DFT (r2SCAN) predicts that MgIn<sub>2</sub>Al [#99] has an average Bader charge of Mg of 1.44 e, an average Bader charge of In of -0.35 e and an average Bader charge of Al of -0.75 e.
r²SCAN+rVV10 gives AuI [#67] an average Bader charge of Au of 0.05 e and an average Bader charge of I of -0.05 e.
r²SCAN+rVV10 gives TlCuTiTe<sub>3</sub> [#11] an average Bader charge of Tl of 0.50 e, an average Bader charge of Cu of 0.15 e, an average Bader charge of Ti of 1.50 e and an average Bader charge of Te of -0.72 e.
r²SCAN+U predicts that CaTi<sub>2</sub>O<sub>4</sub> [#88] has an average Bader charge of Ca of 1.57 e, an average Bader charge of Ti of 2.04 e and an average Bader charge of O of -1.41 e.
DFT (r2SCAN) gives LuV<sub>6</sub>Sn<sub>6</sub> [#191] an average Bader charge of Lu of 1.51 e, an average Bader charge of V of 0.52 e and an average Bader charge of Sn of -0.77 e.
DFT (r2SCAN) gives TaV4Ru5 [P4/mmm] an average Bader charge of Ta of 0.98 e, an average Bader charge of V of 1.13 e and an average Bader charge of Ru of -1.10 e.
DFT (r2SCAN) predicts that Hf<sub>2</sub>NiRuSb<sub>2</sub> [#122] has an average Bader charge of Hf of 1.61 e, an average Bader charge of Ni of -0.94 e, an average Bader charge of Ru of -1.36 e and an average Bader charge of Sb of -0.46 e.
DFT (r2SCAN) gives Y<sub>2</sub>AgO<sub>4</sub> [#139] an average Bader charge of Ag of 0.86 e, an average Bader charge of Y of 2.23 e and an average Bader charge of O of -1.33 e.